Calculated properties

LAK run on Hf₃ZrB₂S₂ in P3m1 (remark: doubtful: it includes the strain energy of another functional's geometry) finished: formation energy per atom = -1.30 eV/atom
GW (G0W0 from r2SCAN) run on MgCN2 in R-3m, -1% uniaxial strain along [0001] finished: theoretical lowest direct bandgap = 6.688 eV
PET-OMat-S (machine-learned potential) run on Ga3SeP2 in Immm finished: volume per atom = 18.2 Å3/atom
optPBE-vdW run on KInO₂ in P6₃/mmc finished: conduction-band effective mass = 0.31 mₑ
r²SCAN run on MgScS₂ in R-3m finished: lowest optical-branch frequency at the BZ center (negative for an imaginary mode) = 203.0 cm^-1, phonon-limited in-plane resistivity ρab at 300 K = 27.51 μΩ-cm, phonon-limited resistivity along the c axis at 300 K = 59.51 μΩ-cm, EPC constant λ = 0.367, mean free path le of conduction electrons at 300 K = 4.930 nm
PET-MAD-S 1.6 (machine-learned potential) run on Rb₃CdH₅ in I4/mcm, +0.8% equibiaxial strain in (001) finished: volume per atom = 21.3 Å3/atom
HSE run on Sn₄SSeTe₂ in R3m, lattice parameters set to Pb₄SSeTe₂ values finished: theoretical band gap = 0.58 eV
r2SCAN+D3(BJ) run on InAlSe2Te in Cm, +1.6% biaxial strain in the (001) plane finished: volume per atom = 26.6 Å3/atom
HISS run on YV2Ga2 in I4/mmm, at 15 GPa finished: near-Fermi-level density of states (DOS, window half-width ≈ 0.2 eV) = 0.620 states/eV per atom
r²SCAN run on MgZrTiO₅ in Cmc2₁ finished: longest Ti bond length in the first coordination shell = 2.182 Å
optB88-vdW run on Y₆CoO₁₂ in R-3, lattice parameters set to Sc₆CoO₁₂ values finished: net spin moment = 0.16 μB/atom
HISS+SOC run on BaCd2N2 in P-3m1 finished: volume per atom = 17.5 Å3/atom